We ran PBE on orthorhombic ordered In$_{0.25}$Al$_{0.75}$Sb in Pmm2 (-0.75% (100) biaxial strain) and found that its energy relative to the unstrained cell is 1.085 meV/atom and its mean in-plane stress, positive in tension is -0.726 GPa.